First-principles data

compound & system & method & remark & result \\
\hline
amorphous gallium zinc oxide with an atomic Ga:Zn ratio of 1:5 & O atom (neighbours Zn at 1.94 Å (which has 4 O), Zn at 1.97 Å (4 O), Zn at 2.03 Å (4 O), Zn at 2.07 Å (5 O)), non-defective cell, melt-quench realization 4, spectrum broadened by 1 eV, photon energies calibrated using the experimental ZnO peak & r2SCAN with half a core hole & not checked against measurements; a learned potential made the glass & peak cross-section of the O K-edge absorption (1st of 3 peaks) 1.03 Mb; peak cross-section of the O K-edge absorption (2nd of 3 peaks) 1.25 Mb; peak cross-section of the O K-edge absorption (3rd of 3 peaks) 0.51 Mb \\
amorphous Ga-Zn oxide (Ga:Zn = 1:1) & O atom (neighbours Ga at 1.89 Å (which has 4 O), Ga at 1.90 Å (4 O), Ga at 1.99 Å (4 O), Zn at 2.48 Å (4 O); 2.62 Å from the defect) at an O vacancy (charge +2; the missing O was bonded to 1 Ga and 3 Zn; nearest metals Ga at 2.2 Å, Zn at 2.7 Å, Zn at 2.8 Å, Zn at 2.8 Å and Zn at 3.1 Å), 1 eV broadening, energy scale calibrated to ZnO's measured peak & LAK with a full core hole on r2SCAN geometries & not checked against measurements; a learned potential made the glass; includes a lasting rearrangement of the glass & peak cross-section of the O K-edge absorption (the only peak) 1.61 Mb \\
amorphous indium zinc oxide with an atomic In:Zn ratio of 5:1 & O atom (neighbours In at 2.07 Å (which has 5 O), In at 2.10 Å (6 O), In at 2.17 Å (6 O), In at 2.38 Å (6 O)), non-defective cell, melt-quench realization 4, spectrum broadened by 1 eV, photon energies calibrated using the experimental ZnO peak & r2SCAN with a full core hole & not checked against measurements; a learned potential made the glass & peak cross-section of the O K-edge absorption (1st of 3 peaks) 0.99 Mb; peak cross-section of the O K-edge absorption (2nd of 3 peaks) 0.74 Mb; peak cross-section of the O K-edge absorption (3rd of 3 peaks) 0.77 Mb \\
amorphous InGaZnO4 (cooled at 3 K/ps) & O atom (neighbours Zn at 1.85 Å (which has 4 O), Zn at 1.92 Å (5 O), Zn at 2.07 Å (4 O), In at 2.13 Å (5 O)), defect-free, quenched sample 6, 1 eV broadening, energy scale calibrated to ZnO's measured peak & LAK with a full core hole on r2SCAN geometries & not checked against measurements; a learned potential made the glass & peak cross-section of the O K-edge absorption (1st of 3 peaks) 0.78 Mb; peak cross-section of the O K-edge absorption (2nd of 3 peaks) 0.82 Mb; peak cross-section of the O K-edge absorption (3rd of 3 peaks) 0.79 Mb \\
amorphous In-Ga-Zn oxide (In:Ga:Zn = 1:3:2) & O atom (neighbours Zn at 1.91 Å (which has 4 O), Zn at 1.93 Å (4 O), Zn at 2.01 Å (4 O), Ga at 2.23 Å (5 O)), defect-free, quenched sample 5, 1 eV broadening, energy scale calibrated to ZnO's measured peak & LAK with a full core hole on r2SCAN geometries & not checked against measurements; a learned potential made the glass & peak cross-section of the O K-edge absorption (1st of 2 peaks) 1.27 Mb; peak cross-section of the O K-edge absorption (2nd of 2 peaks) 0.74 Mb \\
amorphous Ga-Zn oxide (Ga:Zn = 1:2) & O atom (neighbours Zn at 1.93 Å (which has 4 O), Zn at 1.97 Å (4 O), Zn at 2.02 Å (4 O), Ga at 2.07 Å (5 O)), defect-free, quenched sample 7, 1 eV broadening, energy scale calibrated to ZnO's measured peak & r2SCAN with a full core hole & not checked against measurements; a learned potential made the glass & peak cross-section of the O K-edge absorption (1st of 2 peaks) 1.24 Mb; peak cross-section of the O K-edge absorption (2nd of 2 peaks) 0.64 Mb \\
In-Ga-Zn oxide (amorphous, 2:3:1 metal atomic ratio) & O atom (of a hydroxyl; neighbours In at 2.19 Å (which has 6 O), In at 2.20 Å (6 O), In at 2.32 Å (5 O); H at 1.005 Å; 1.01 Å from the defect) at interstitial H (charge +1; as a hydroxyl; nearest metals Ga at 2.6 Å, Zn at 2.6 Å, In at 2.7 Å, In at 2.7 Å and In at 2.7 Å), broadened by 1 eV, energy scale aligned to the experimental peak of ZnO & r2SCAN with half a core hole & not checked against measurements; a learned potential made the glass; the structure isn't a minimum in HSE06; includes a lasting rearrangement of the glass & peak cross-section of the O K-edge absorption (1st of 2 peaks) 0.59 Mb; peak cross-section of the O K-edge absorption (2nd of 2 peaks) 1.33 Mb \\
amorphous indium gallium oxide with an atomic In:Ga ratio of 1:5 & O atom (neighbours Ga at 1.89 Å (which has 4 O), Ga at 1.90 Å (4 O), Ga at 2.02 Å (4 O); 1.98 Å from the defect) at an O vacancy (charge 0; the missing O was bonded to 3 Ga; nearest metals Ga at 1.5 Å, Ga at 1.7 Å, Ga at 1.9 Å, Ga at 3.6 Å and Ga at 3.6 Å), broadened by 1 eV, energy scale aligned to the experimental peak of ZnO & r2SCAN with a full core hole & not checked against measurements; a learned potential made the glass & peak cross-section of the O K-edge absorption (1st of 4 peaks) 0.78 Mb; peak cross-section of the O K-edge absorption (2nd of 4 peaks) 0.79 Mb; peak cross-section of the O K-edge absorption (3rd of 4 peaks) 0.71 Mb; peak cross-section of the O K-edge absorption (4th of 4 peaks) 0.74 Mb \\
In-Ga-Zn oxide (amorphous, 2:1:3 metal atomic ratio) & O atom (neighbours Zn at 1.88 Å (which has 4 O), Zn at 1.91 Å (4 O), Zn at 1.93 Å (4 O); 2.98 Å from the defect) at an O vacancy (charge 0; the missing O was bonded to 2 In, 1 Ga and 1 Zn; nearest metals In at 2.3 Å, In at 2.4 Å, Zn at 2.5 Å, Ga at 3.0 Å and Zn at 3.2 Å), broadened by 1 eV, energy scale aligned to the experimental peak of ZnO & LAK with a full core hole on r2SCAN geometries & not checked against measurements; a learned potential made the glass & peak cross-section of the O K-edge absorption (1st of 2 peaks) 1.23 Mb; peak cross-section of the O K-edge absorption (2nd of 2 peaks) 0.47 Mb \\
In-Ga-Zn oxide (amorphous, 1:3:6 metal atomic ratio) & O atom (neighbours Ga at 1.89 Å (which has 4 O), Zn at 1.93 Å (4 O), In at 2.07 Å (6 O)), non-defective cell, melt-quench realization 5, spectrum broadened by 1 eV, photon energies calibrated using the experimental ZnO peak & r2SCAN with half a core hole & not checked against measurements; a learned potential made the glass & peak cross-section of the O K-edge absorption (1st of 3 peaks) 1.11 Mb; peak cross-section of the O K-edge absorption (2nd of 3 peaks) 0.90 Mb; peak cross-section of the O K-edge absorption (3rd of 3 peaks) 0.72 Mb \\
In-Ga-Zn oxide (amorphous, 5:1:6 metal atomic ratio) & O atom (neighbours Zn at 1.91 Å (which has 4 O), In at 2.06 Å (5 O), In at 2.16 Å (6 O)), non-defective cell, melt-quench realization 7, spectrum broadened by 1 eV, photon energies calibrated using the experimental ZnO peak & LAK with a full core hole on r2SCAN geometries & not checked against measurements; a learned potential made the glass & peak cross-section of the O K-edge absorption (1st of 2 peaks) 1.06 Mb; peak cross-section of the O K-edge absorption (2nd of 2 peaks) 0.66 Mb \\
amorphous indium zinc oxide with an atomic In:Zn ratio of 1:3 & O atom (neighbours Zn at 1.99 Å (which has 4 O), In at 2.11 Å (6 O), Zn at 2.16 Å (5 O), In at 2.20 Å (6 O)), quenched configuration 5, free of defects, after an energy-lowering rearrangement, broadening width 1 eV, measured ZnO peak used as the energy calibration standard & LAK with a full core hole on r2SCAN geometries & not checked against measurements; a learned potential made the glass & peak cross-section of the O K-edge absorption (1st of 4 peaks) 1.03 Mb; peak cross-section of the O K-edge absorption (2nd of 4 peaks) 0.76 Mb; peak cross-section of the O K-edge absorption (3rd of 4 peaks) 0.89 Mb; peak cross-section of the O K-edge absorption (4th of 4 peaks) 0.38 Mb \\
amorphous indium gallium oxide with an atomic In:Ga ratio of 1:1 & O atom (neighbours Ga at 1.96 Å (which has 4 O), Ga at 2.00 Å (4 O), In at 2.15 Å (5 O), In at 2.23 Å (6 O); 2.98 Å from the defect) at an O vacancy (charge +2; the missing O was bonded to 1 In and 2 Ga; nearest metals In at 2.2 Å, Ga at 2.4 Å, Ga at 2.8 Å, In at 2.9 Å and In at 3.4 Å), broadened by 1 eV, energy scale aligned to the experimental peak of ZnO & r2SCAN with a full core hole & not checked against measurements; a learned potential made the glass; includes a lasting rearrangement of the glass & peak cross-section of the O K-edge absorption (1st of 2 peaks) 2.09 Mb; peak cross-section of the O K-edge absorption (2nd of 2 peaks) 0.69 Mb \\
amorphous In-Ga-Zn oxide (In:Ga:Zn = 1:4:1) & O atom (neighbours Ga at 1.90 Å (which has 6 O), Ga at 2.00 Å (6 O), In at 2.14 Å (5 O)), defect-free, quenched sample 2, 1 eV broadening, energy scale calibrated to ZnO's measured peak & LAK with a full core hole on r2SCAN geometries & not checked against measurements; a learned potential made the glass & peak cross-section of the O K-edge absorption (1st of 3 peaks) 0.95 Mb; peak cross-section of the O K-edge absorption (2nd of 3 peaks) 1.01 Mb; peak cross-section of the O K-edge absorption (3rd of 3 peaks) 0.38 Mb \\
In-Ga-Zn oxide (amorphous, 5:1:3 metal atomic ratio) & O atom (neighbours Ga at 1.82 Å (which has 4 O), In at 2.07 Å (5 O), In at 2.19 Å (6 O)), non-defective cell, melt-quench realization 5, spectrum broadened by 1 eV, photon energies calibrated using the experimental ZnO peak & LAK with a full core hole on r2SCAN geometries & not checked against measurements; a learned potential made the glass & peak cross-section of the O K-edge absorption (1st of 4 peaks) 0.88 Mb; peak cross-section of the O K-edge absorption (2nd of 4 peaks) 0.85 Mb; peak cross-section of the O K-edge absorption (3rd of 4 peaks) 0.53 Mb; peak cross-section of the O K-edge absorption (4th of 4 peaks) 0.47 Mb \\
amorphous In-Ga-Zn oxide (In:Ga:Zn = 3:2:1) & O atom (neighbours Ga at 1.84 Å (which has 5 O), In at 2.03 Å (5 O), In at 2.15 Å (6 O)), defect-free, quenched sample 4, 1 eV broadening, energy scale calibrated to ZnO's measured peak & r2SCAN with half a core hole & not checked against measurements; a learned potential made the glass & peak cross-section of the O K-edge absorption (the only peak) 1.31 Mb \\
amorphous gallium zinc oxide with an atomic Ga:Zn ratio of 5:1 & O atom (neighbours Ga at 1.84 Å (which has 4 O), Ga at 1.95 Å (4 O), Ga at 2.09 Å (4 O); 1.99 Å from the defect) at an O vacancy (charge +2; the missing O was bonded to 3 Ga; nearest metals Ga at 1.7 Å, Ga at 2.4 Å, Ga at 2.7 Å, Ga at 2.9 Å and Ga at 3.2 Å), broadened by 1 eV, energy scale aligned to the experimental peak of ZnO & r2SCAN with half a core hole & not checked against measurements; a learned potential made the glass & peak cross-section of the O K-edge absorption (1st of 3 peaks) 1.34 Mb; peak cross-section of the O K-edge absorption (2nd of 3 peaks) 0.87 Mb; peak cross-section of the O K-edge absorption (3rd of 3 peaks) 0.82 Mb \\
amorphous indium zinc oxide with an atomic In:Zn ratio of 2:1 & O atom (neighbours In at 2.13 Å (which has 5 O), In at 2.14 Å (5 O), In at 2.14 Å (5 O), In at 2.38 Å (6 O)), quenched configuration 7, free of defects, after an energy-lowering rearrangement, broadening width 1 eV, measured ZnO peak used as the energy calibration standard & LAK with a full core hole on r2SCAN geometries & not checked against measurements; a learned potential made the glass & peak cross-section of the O K-edge absorption (1st of 4 peaks) 1.18 Mb; peak cross-section of the O K-edge absorption (2nd of 4 peaks) 0.69 Mb; peak cross-section of the O K-edge absorption (3rd of 4 peaks) 0.75 Mb; peak cross-section of the O K-edge absorption (4th of 4 peaks) 0.37 Mb \\
amorphous indium gallium oxide with an atomic In:Ga ratio of 1:2 & O atom (neighbours Ga at 1.86 Å (which has 4 O), Ga at 1.90 Å (5 O), In at 2.07 Å (5 O); 3.8 Å from the defect) at an O vacancy (charge 0; the missing O was bonded to 1 In and 2 Ga; nearest metals Ga at 1.7 Å, In at 1.8 Å, Ga at 2.4 Å, Ga at 3.4 Å and Ga at 3.4 Å), broadened by 1 eV, energy scale aligned to the experimental peak of ZnO & r2SCAN with half a core hole & not checked against measurements; a learned potential made the glass; it may ionize in a larger cell & peak cross-section of the O K-edge absorption (the only peak) 1.37 Mb \\
In-Ga-Zn oxide (amorphous, 1:2:1 metal atomic ratio) & O atom (neighbours Ga at 1.86 Å (which has 4 O), Ga at 1.88 Å (4 O), Zn at 2.08 Å (4 O)), quenched configuration 5, free of defects, after an energy-lowering rearrangement, broadening width 1 eV, measured ZnO peak used as the energy calibration standard & LAK with a full core hole on r2SCAN geometries & not checked against measurements; a learned potential made the glass & peak cross-section of the O K-edge absorption (1st of 2 peaks) 1.25 Mb; peak cross-section of the O K-edge absorption (2nd of 2 peaks) 0.69 Mb \\
amorphous indium zinc oxide with an atomic In:Zn ratio of 1:5 & O atom (neighbours Zn at 1.91 Å (which has 3 O), Zn at 2.07 Å (4 O), Zn at 2.14 Å (4 O), In at 2.14 Å (5 O); 2.35 Å from the defect) at an O vacancy (charge +2; the missing O was bonded to 1 In and 3 Zn; nearest metals Zn at 1.7 Å, Zn at 1.9 Å, Zn at 2.5 Å, In at 2.7 Å and Zn at 3.3 Å), broadened by 1 eV, energy scale aligned to the experimental peak of ZnO & LAK with a full core hole on r2SCAN geometries & not checked against measurements; a learned potential made the glass; includes a lasting rearrangement of the glass & peak cross-section of the O K-edge absorption (1st of 2 peaks) 1.14 Mb; peak cross-section of the O K-edge absorption (2nd of 2 peaks) 0.49 Mb \\
amorphous gallium zinc oxide with an atomic Ga:Zn ratio of 2:1 & O atom (neighbours Ga at 1.85 Å (which has 4 O), Ga at 1.87 Å (3 O), Zn at 2.17 Å (6 O); 2.92 Å from the defect) at an O vacancy (charge 0; the missing O was bonded to 2 Ga and 1 Zn; nearest metals Ga at 1.5 Å, Ga at 1.7 Å, Zn at 2.2 Å, Ga at 3.2 Å and Ga at 3.3 Å), broadened by 1 eV, energy scale aligned to the experimental peak of ZnO & LAK with a full core hole on r2SCAN geometries & not checked against measurements; a learned potential made the glass & peak cross-section of the O K-edge absorption (1st of 2 peaks) 0.86 Mb; peak cross-section of the O K-edge absorption (2nd of 2 peaks) 0.57 Mb \\
amorphous In2O3 & O atom (neighbours In at 2.17 Å (which has 6 O), In at 2.18 Å (6 O), In at 2.29 Å (6 O), In at 2.37 Å (6 O)), defect-free, quenched sample 5, 1 eV broadening, energy scale calibrated to ZnO's measured peak & LAK with a full core hole on r2SCAN geometries & not checked against measurements; a learned potential made the glass & peak cross-section of the O K-edge absorption (1st of 2 peaks) 0.98 Mb; peak cross-section of the O K-edge absorption (2nd of 2 peaks) 0.90 Mb \\
amorphous In-Ga oxide (In:Ga = 2:1) & O atom (neighbours Ga at 2.00 Å (which has 6 O), In at 2.09 Å (6 O), In at 2.14 Å (6 O), In at 2.24 Å (6 O)), defect-free, quenched sample 3, 1 eV broadening, energy scale calibrated to ZnO's measured peak & r2SCAN with a full core hole & not checked against measurements; a learned potential made the glass & peak cross-section of the O K-edge absorption (1st of 2 peaks) 0.92 Mb; peak cross-section of the O K-edge absorption (2nd of 2 peaks) 0.87 Mb \\